{"formula": "benzene adsorbed on Si(111), with one H on each top Si atom", "case": "non-dissociative adsorption, θ = 0.87 nm⁻²", "xc": "r²SCAN+rVV10", "surface deformation energy [eV]": 0.00, "adsorbate contribution to the deformation energy [eV]": 0.00, "interaction term of the adsorption energy, with adsorbate and surface in their deformed geometries [eV]": -0.31, "nonlocal dispersion component of E_ads [eV]": -0.23}
{"formula": "bare GaN(10-10)", "case": "band of the Ga-Cl stretch of Cl bonded to Ga (one mode per cell) at the reacting site after the step MoO2Cl2 → MoO2Cl* + Cl*, simulation cell of 1.0 nm²", "xc": "r²SCAN+rVV10", "remark": "not checked against measurements; the product may have lower forms", "IR intensity per cell with the field normal to the surface [km/mol]": 9.7}
{"formula": "pre-abstraction complex for Ta(CH3)3Cl2 + OH → Ta(CH2)(CH3)2Cl2 + H2O (gas phase)", "case": "doublet spin state", "xc": "ωB97M-V//ωB97X-D3(BJ)", "remark": "not checked against measurements", "enthalpy at 298 K with respect to the infinitely separated reactants [kJ mol⁻¹]": -198.4}
{"formula": "1T-HfS2", "sg": "P-3m1", "case": "interstitial Ar", "xc": "HSE06", "remark": "this charge state isn't settled", "nearest-neighbour distance dNN of Ar (neighbour: S), charge +2 [Å]": 2.68, "nearest-neighbour distance dNN of Ar (neighbour: S), charge 0 [Å]": 2.81}
{"formula": "gaseous RuO(OH)2", "case": "name: dihydroxooxoruthenium", "xc": "binary-encounter-Bethe (BEB) theory on G0W0 levels//ωB97X-D3(BJ)", "remark": "not checked against measurements; a ground state's spin is unsure", "σ_ion (total, electron impact, 70 eV) [Å²]": 10.9, "σ_ion (total, electron impact, 100 eV) [Å²]": 11.1, "σ_ion (total, electron impact, 200 eV) [Å²]": 9.45, "σ_ion (total, electron impact, 500 eV) [Å²]": 5.90, "σ_ion (total, electron impact, 1000 eV) [Å²]": 3.67}
{"formula": "bare (-111) surface of monoclinic ZrO2", "case": "O atom (bonded to 2 O, and to Zr of the surface) of intact adsorbed O3, 0.75 nm⁻² coverage", "xc": "r²SCAN+rVV10", "length of the shortest oxygen–oxygen bond [Å]": 1.38, "length of the longest oxygen–oxygen bond [Å]": 1.45, "bond length between adsorbate O and surface Zr [Å]": 2.70, "height along the surface normal, measured from the adsorbate-free slab's topmost heavy atom [Å]": 0.7}
{"formula": "clean W(110)", "case": "C atom (bonded to H, 2 C and Ru; one of 4 alike) of intact adsorbed Ru(EtCp)2, 0.88 nm⁻² coverage", "xc": "r²SCAN on r²SCAN+rVV10 geometries", "remark": "partly dissociated, with a bond stretched by over 18%", "Bader charge on C in the ground state [e]": -0.15, "max–min spread in initial-state C 1s chemical shifts among like atoms [eV]": 0.12}
{"formula": "bare monoclinic HfO2(001)", "case": "surface Hf atom (bonded to 4 O, and to O of the adsorbate; 0.9 Å below the adsorbate-free surface's top heavy atom) beside intact adsorbed H2O2, coverage 0.95 per nm²", "xc": "HSE06 ΔSCF on r²SCAN+rVV10 geometries", "remark": "its lab check passed, but had no case like this; the surface is metastable, as it has a lower form; at best metastable, as a reacted form is lower; a bond of the surface opens; less sure for a transition metal in a compound", "Hf 4f7/2 chemical shift referenced to the substrate's own Hf 4f7/2 line [eV]": 0.26}
{"formula": "α-Al2O3", "case": "Mn_Al, charge -1, spin 5/2, about C3 symmetry, nucleus: Al with 6 O at 1.81 to 1.98 Å, 3.63 Å from the atom with the most spin, mean of 3 alike", "xc": "DD-PBE0 on HSE06 geometries", "remark": "the isotropic part lacks core polarization", "isotropic ²⁷Al HFCC [MHz]": 0.82, "²⁷Al anisotropic hyperfine constant b (A∥ = a + 2b) [MHz]": 0.43}
{"formula": "Rh(MeCp)(chd) adsorbed on Rh(111) precovered with 7.6 O per nm²", "case": "1.57 nm² cell, chd: 1,3-cyclohexadiene", "xc": "rev-vdW-DF2", "remark": "this method missed its lab check on clean surfaces; includes a transfer of charge that depends on the cell, and is probably overstated; the layer has a lower arrangement that the search missed; the search may have missed a lower arrangement of the layer", "Ead (negative = bound) [eV]": -1.16}
{"formula": "Se-doped GaSb (F-43m, 5.5×10²⁰ cm⁻³, 3.12% of Sb sites substituted)", "case": "neutral dopant repeated periodically, cell clamped at the dopant-free r2SCAN+rVV10 lattice, SO coupling ignored", "xc": "LAK on r²SCAN geometries", "remark": "the same calculation in HSE06 missed its lab check; the Fermi level is uncertain; the sampled k-points may miss some valleys", "εF − εv [eV]": 1.092, "blue shift of the absorption edge [eV]": 0.367}
{"formula": "hydroxylated α-cristobalite SiO2(101) (single silanols, 4.9 OH/nm²)", "case": "Y atom (in C10H10Y; bonded to 10 C, and to 2 O of the surface) of the adsorbed product of the step O-H* + YCp3 → O-Y(C5H5)2* + CpH, 0.61 nm⁻² coverage", "xc": "HSE06 ΔSCF on r²SCAN+rVV10 geometries", "remark": "its lab check passed, but had no case like this; its calibration, in a metal, may not carry over; the product may have lower forms; less sure for a transition metal in a compound", "Y 3d5/2 BE (vs. E_vac of the adsorbate-free surface, one-point calibration to experiment) [eV]": 162.40}